{"compound": "C19H11Cl2MnN3", "space_group": "P-1, triclinic", "method": "r2SCAN+rVV10 shifted to the HSE06 gap", "principal refractive index at 589 nm (26° from a)": 1.59, "n (λ = 589 nm, E at 10° to b)": 2.13, "refractive index at 589 nm at 32° to the c axis": 2.29}
{"compound": "SrZr(PO4)2", "space_group": "P-3m1", "method": "r2SCAN shifted to the HSE06 gap", "ordinary index n_o at 589 nm (E ⊥ c)": 1.69, "refractive index along the c axis at 589 nm": 1.73}
{"compound": "demicheleite-(I) (BiIS)", "method": "r2SCAN+rVV10 shifted to the HSE06 gap", "index of refraction for a-polarized light (589 nm)": 3.12, "n_b(589 nm)": 3.67, "refractive index along the c axis at 589 nm": 3.44}
{"compound": "BrCl2GeITl2", "space_group": "I4mm, tetragonal", "method": "r2SCAN+rVV10 shifted to the HSE06 gap", "ordinary index n_o at 589 nm (E ⊥ c)": 2.89, "refractive index along the c axis at 589 nm": 2.69}